First-principles data

tetragonal YCuGa5 [P4/mmm] was studied in r²SCAN, where its ⟨V_Bader⟩(Y) equals 15.0 Å³, its ⟨V_Bader⟩(Cu) equals 14.2 Å³ and its ⟨V_Bader⟩(Ga) equals 19.2 Å³.

Li3Au3Zn2 [Immm] was studied in r²SCAN, where its ⟨V_Bader⟩(Li) equals 3.3 Å³, its ⟨V_Bader⟩(Au) equals 26.4 Å³ and its ⟨V_Bader⟩(Zn) equals 14.6 Å³.

Within r2SCAN+rVV10, Cs2ZnI4 [Pnma] is found to have a ⟨V_Bader⟩(Cs) of 41.6 Å³, a ⟨V_Bader⟩(Zn) of 15.2 Å³ and a ⟨V_Bader⟩(I) of 54.2 Å³.

Rb4CuHg3F12 [I4/mmm] was studied in r2SCAN+U, where its ⟨V_Bader⟩(Rb) equals 26.3 Å³, its ⟨V_Bader⟩(Cu) equals 9.3 Å³, its ⟨V_Bader⟩(Hg) equals 17.5 Å³ and its ⟨V_Bader⟩(F) equals 15.5 Å³.

orthorhombic Rb2KAgCl4 [Cmcm] was studied in r2SCAN+rVV10, where its ⟨V_Bader⟩(Rb) equals 27.2 Å³, its ⟨V_Bader⟩(K) equals 23.5 Å³, its ⟨V_Bader⟩(Ag) equals 23.8 Å³ and its ⟨V_Bader⟩(Cl) equals 36.9 Å³.

orthorhombic K2LiGaBi2 [Ibam] was studied in r2SCAN+rVV10, where its ⟨V_Bader⟩(K) equals 24.1 Å³, its ⟨V_Bader⟩(Li) equals 4.3 Å³, its ⟨V_Bader⟩(Ga) equals 21.4 Å³ and its ⟨V_Bader⟩(Bi) equals 56.8 Å³.

Within r²SCAN, monoclinic Sc5Cu2Ga5 [C2/m] is found to have a ⟨V_Bader⟩(Sc) of 12.2 Å³, a ⟨V_Bader⟩(Cu) of 17.8 Å³ and a ⟨V_Bader⟩(Ga) of 23.4 Å³.

Within r²SCAN, monoclinic Pd4AuSn [C2/m] is found to have a ⟨V_Bader⟩(Pd) of 15.8 Å³, a ⟨V_Bader⟩(Au) of 17.7 Å³ and a ⟨V_Bader⟩(Sn) of 15.5 Å³.

tetragonal Ca5Pd2Ge [I4/mcm] was studied in r²SCAN, where its ⟨V_Bader⟩(Ca) equals 16.8 Å³, its ⟨V_Bader⟩(Pd) equals 37.2 Å³ and its ⟨V_Bader⟩(Ge) equals 52.9 Å³.

cubic CoAl2 [Fd-3m] was studied in r²SCAN, where its ⟨V_Bader⟩(Co) equals 24.3 Å³ and its ⟨V_Bader⟩(Al) equals 7.4 Å³.

rhombohedral Mg4ZnGa [R-3m] was studied in r²SCAN, where its ⟨V_Bader⟩(Mg) equals 9.0 Å³, its ⟨V_Bader⟩(Zn) equals 47.4 Å³ and its ⟨V_Bader⟩(Ga) equals 49.9 Å³.

Within r²SCAN, tetragonal HfZr2NbN [P4/mmm] is found to have a ⟨V_Bader⟩(Hf) of 17.6 Å³, a ⟨V_Bader⟩(Zr) of 16.4 Å³, a ⟨V_Bader⟩(Nb) of 27.8 Å³ and a ⟨V_Bader⟩(N) of 11.9 Å³.

Within r²SCAN, tetragonal Cr2CoPt9 [P4/mmm] is found to have a ⟨V_Bader⟩(Cr) of 9.5 Å³, a ⟨V_Bader⟩(Co) of 9.8 Å³ and a ⟨V_Bader⟩(Pt) of 16.5 Å³.

Ti4Mo2C3P3 [C2/c] was studied in r²SCAN, where its ⟨V_Bader⟩(Ti) equals 8.5 Å³, its ⟨V_Bader⟩(Mo) equals 12.5 Å³, its ⟨V_Bader⟩(C) equals 11.9 Å³ and its ⟨V_Bader⟩(P) equals 18.3 Å³.

Within r²SCAN, orthorhombic Sc6Zn5Ge [Cmmm] is found to have a ⟨V_Bader⟩(Sc) of 12.2 Å³, a ⟨V_Bader⟩(Zn) of 23.8 Å³ and a ⟨V_Bader⟩(Ge) of 28.6 Å³.

tetragonal CrNi14Si [P4/mmm] was studied in r²SCAN, where its ⟨V_Bader⟩(Cr) equals 9.5 Å³, its ⟨V_Bader⟩(Ni) equals 10.7 Å³ and its ⟨V_Bader⟩(Si) equals 11.1 Å³.

Within r²SCAN, monoclinic K2Zn2O3 [P21/c] is found to have a ⟨V_Bader⟩(K) of 17.9 Å³, a ⟨V_Bader⟩(Zn) of 11.2 Å³ and a ⟨V_Bader⟩(O) of 15.1 Å³.

Within r2SCAN+U, monoclinic Pb2YNpO6 [P21/c] is found to have a ⟨V_Bader⟩(Pb) of 22.0 Å³, a ⟨V_Bader⟩(Y) of 12.5 Å³, a ⟨V_Bader⟩(Np) of 15.0 Å³ and a ⟨V_Bader⟩(O) of 14.5 Å³.

tetragonal LaAu2AlSn [P4/nmm] was studied in r²SCAN, where its ⟨V_Bader⟩(La) equals 23.5 Å³, its ⟨V_Bader⟩(Au) equals 29.0 Å³, its ⟨V_Bader⟩(Al) equals 9.2 Å³ and its ⟨V_Bader⟩(Sn) equals 21.9 Å³.

Within r²SCAN, Pt2CuGa3 [R-3c] is found to have a ⟨V_Bader⟩(Pt) of 22.0 Å³, a ⟨V_Bader⟩(Cu) of 13.9 Å³ and a ⟨V_Bader⟩(Ga) of 13.8 Å³.

monoclinic Cs4SbBr [C2/c] was studied in r2SCAN+rVV10, where its ⟨V_Bader⟩(Cs) equals 45.9 Å³, its ⟨V_Bader⟩(Sb) equals 78.3 Å³ and its ⟨V_Bader⟩(Br) equals 40.9 Å³.

Within r²SCAN, monoclinic MgAuZn11 [C2/m] is found to have a ⟨V_Bader⟩(Mg) of 7.3 Å³, a ⟨V_Bader⟩(Au) of 22.9 Å³ and a ⟨V_Bader⟩(Zn) of 15.5 Å³.

Within r²SCAN, tetragonal MgHf4In5 [P4/mmm] is found to have a ⟨V_Bader⟩(Mg) of 7.4 Å³, a ⟨V_Bader⟩(Hf) of 18.7 Å³ and a ⟨V_Bader⟩(In) of 26.7 Å³.

Within r2SCAN+rVV10, C4H16CoN11O3 [C2/c] is found to have a ⟨V_Bader⟩(Co) of 7.7 Å³, a ⟨V_Bader⟩(C) of 7.9 Å³, a ⟨V_Bader⟩(O) of 15.1 Å³, a ⟨V_Bader⟩(N) of 11.7 Å³ and a ⟨V_Bader⟩(H) of 4.6 Å³.